Ag5 La6 Sc1 (space group Cmmm, no. 65)
functional: r2SCAN
Sc-site V_zz: 2.06 ×10²¹ V/m²
Sc-site field-gradient asymmetry parameter: 1
Sc NQCC (absolute value): 11.0 MHz
highest Sc NQR frequency: 2.10 MHz

B6 Ba2 O12 Pb1 (space group R-3c, no. 167)
functional: r2SCAN
B-site V_zz: 2.56 ×10²¹ V/m²
B-site field-gradient asymmetry parameter: 0.62
B NQCC (absolute value): 2.51 MHz
highest B NQR frequency: 1.33 MHz

VCoGa2 (space group P4/mmm)
functional: r2SCAN
V-site V_zz: 3.47 ×10²¹ V/m²
V-site field-gradient asymmetry parameter: 0.03
V NQCC (absolute value): 4.36 MHz
highest V NQR frequency: 0.934 MHz
Co-site V_zz: 3.93 ×10²¹ V/m²
Co-site field-gradient asymmetry parameter: 0.25

Cs1 S2 Sb1 (space group P2₁/c, no. 14)
functional: r²SCAN+rVV10
Cs-site V_zz: 4.87 ×10²¹ V/m²
Cs-site field-gradient asymmetry parameter: 0.04
Cs NQCC (absolute value): 0.404 MHz
highest Cs NQR frequency: 0.086 MHz
Sb-site V_zz: -28.4 ×10²¹ V/m²
Sb-site field-gradient asymmetry parameter: 0.64

Ca1 Ga2 In2 Ir1 (space group Pmma, no. 51)
functional: r2SCAN
Ca-site V_zz: 1.97 ×10²¹ V/m²
Ca-site field-gradient asymmetry parameter: 0.89
Ca NQCC (absolute value): 1.94 MHz
highest Ca NQR frequency: 0.381 MHz
In-site V_zz: 8.02 ×10²¹ V/m²
In-site field-gradient asymmetry parameter: 0.02

Au1 Pd3 Sr2 (space group R-3m, no. 166)
functional: r2SCAN
Sr-site V_zz: 0.19 ×10²¹ V/m²
Sr-site field-gradient asymmetry parameter: 0.00
Sr NQCC (absolute value): 1.39 MHz
highest Sr NQR frequency: 0.232 MHz
Pd-site V_zz: -11.8 ×10²¹ V/m²
Pd-site field-gradient asymmetry parameter: 0.10

LaRh2Sn4 (space group Pnma)
functional: r2SCAN
La-site V_zz: 5.44 ×10²¹ V/m²
La-site field-gradient asymmetry parameter: 0.42
La NQCC (absolute value): 27.1 MHz
highest La NQR frequency: 5.70 MHz

C₁₀H₁₈O₆Zn (space group P2₁/c, no. 14)
functional: r²SCAN+rVV10
Zn-site V_zz: 4.11 ×10²¹ V/m²
Zn-site field-gradient asymmetry parameter: 0.95
Zn NQCC (absolute value): 12.1 MHz
highest Zn NQR frequency: 3.23 MHz

La3 Rh4 Sn4 (space group Immm, no. 71)
functional: r2SCAN
Sn-site V_zz: 9.59 ×10²¹ V/m²
Sn-site field-gradient asymmetry parameter: 0.37

Sr3Nb4O12 (space group Im-3)
functional: r2SCAN
Sr-site V_zz: -2.72 ×10²¹ V/m²
Sr-site field-gradient asymmetry parameter: 0.42
Sr NQCC (absolute value): 20.1 MHz
highest Sr NQR frequency: 3.30 MHz
Nb-site V_zz: 3.89 ×10²¹ V/m²
Nb-site field-gradient asymmetry parameter: 0.00

Ca4 P8 Sr1 (space group C2/m, no. 12)
functional: r2SCAN
Sr-site V_zz: 8.13 ×10²¹ V/m²
Sr-site field-gradient asymmetry parameter: 0.26
Sr NQCC (absolute value): 60.0 MHz
highest Sr NQR frequency: 9.94 MHz

Hf2 Zr13 (space group P-1, no. 2)
functional: r2SCAN
Hf-site V_zz: -6.58 ×10²¹ V/m²
Hf-site field-gradient asymmetry parameter: 0.42
Hf NQCC (absolute value): 536 MHz
highest Hf NQR frequency: 113 MHz

K1 O6 Pt1 Sr3 (space group R-3c, no. 167)
functional: r2SCAN
K-site V_zz: -6.80 ×10²¹ V/m²
K-site field-gradient asymmetry parameter: 0.00
K NQCC (absolute value): 9.91 MHz
highest K NQR frequency: 4.96 MHz
Sr-site V_zz: -8.89 ×10²¹ V/m²
Sr-site field-gradient asymmetry parameter: 0.18

Li1 Rb2 Se4 V1 (space group Fddd, no. 70)
functional: r²SCAN+rVV10
Se-site V_zz: 3.81 ×10²¹ V/m²
Se-site field-gradient asymmetry parameter: 0.22

(NH₄)₄P₄S₈·2H₂O (space group Pbam, no. 55)
functional: r²SCAN+rVV10
P-site V_zz: -0.82 ×10²¹ V/m²
P-site field-gradient asymmetry parameter: 0.46
O-site V_zz: -14.6 ×10²¹ V/m²
O-site field-gradient asymmetry parameter: 0.76
O NQCC (absolute value): 9.01 MHz
highest O NQR frequency: 2.48 MHz

C₅H₇Cl₄N₂Sb (space group P2₁/c, no. 14)
functional: r²SCAN+rVV10
Sb-site V_zz: -20.0 ×10²¹ V/m²
Sb-site field-gradient asymmetry parameter: 0.27
Sb NQCC (absolute value): 263 MHz
highest Sb NQR frequency: 77.8 MHz